{"compound": "InP", "space_group": "F-43m", "system": "Ni on In's site at the In core of the perfect 60° dislocation, Burgers vector 1/2⟨110⟩, line along ⟨110⟩, glide plane (111), core structure: glide set, with a 5/7 ring and a single period, one defect per 16.7 Å of line", "method": "r²SCAN", "remark": "not checked against measurements", "transition level above the bulk valence band (0/-1, at the core) [eV]": 0.67, "transition level above the bulk valence band (0/-1, in the bulk) [eV]": 0.40}